Calculated properties

At the r2SCAN+rVV10 level, the band of the umbrella of CH3 bonded to O (3 modes per cell) at the reacting site before the step O-H* + O-Hf(OMe)3* → (O)2Hf(OMe)2* + MeOH (earlier: Hf(OMe)4 monomer binds at O-H and loses OMe as MeOH) on amorphous SiO2 with 4.1 OH per nm² (1.5 nm² cell) (remark: such values missed their lab check in r2SCAN+rVV10; one small patch, and a learned potential made the glass) shows a harmonic wavenumber (intensity-weighted mean) of 1467 cm-1 and a harmonic wavenumber with D in place of H of 1102 cm-1.